DFT results

* InGeS3 (P-31m, #162): HSE06 theoretical least direct gap 2.65 eV
* NaMnCrF6 (P321, #150): r²SCAN+U (remark: the magnetic order is undecided) magnetic moment 0.67 μB/atom [measured: NaMnCrF6 (phase not stated): saturation moment per atom = 0.67 μB (4.2 K)]
* Cs7Ni4F15 (P21/c, #14): r²SCAN+U largest atomic moment 1.73 μB, magnetisation 0.00 T, lead of parallel spins over the best other order -16 meV per magnetic atom
* CaO2 (I4/mmm, #139): r2SCAN volume 12.0 Å³/atom
* LaYO2(O2) (Cm, #8): HSE06 Young's modulus in HSE06 152 GPa, shear modulus 58 GPa, bulk modulus 140 GPa, Debye temperature 437 K
* ScBC (Cmcm, #63): derived from the RPA on formation and cohesion (on r²SCAN's orbitals) heat of formation per weight by the RPA 2.566 kJ/g
* BaPd2Sb2 (113) (P4/nmm, #129): r2SCAN surface energy 0.68 J/m2
* YZr2N3 (P-3m1, #164): r²SCAN, harmonic lowest optical phonon at Γ (negative if imaginary) by r2SCAN 140 cm⁻¹, highest phonon at Γ without the LO shift by r2SCAN 484 cm⁻¹, lowest phonon among the waves that double the cell (negative if imaginary) by r2SCAN 91 cm⁻¹, most imaginary phonon (negative, or 0 if there is none) by r2SCAN 0 cm⁻¹, top of the phonon spectrum by r2SCAN 523 cm⁻¹, mean phonon frequency by r2SCAN 324 cm⁻¹